{"formula": "NaAl5Ti2O12", "sg": "Pbam", "xc": "r2SCANh", "electronic permittivity": 3.46, "lowest optical vibration at Γ [cm⁻¹]": 85, "highest vibration at Γ, with the longitudinal shift [cm⁻¹]": 937}
{"formula": "double perovskite barium lutetium tantalate", "xc": "HSE06", "electronic permittivity": 4.10, "lowest optical vibration at Γ [cm⁻¹]": -46, "highest vibration at Γ, with the longitudinal shift [cm⁻¹]": 836}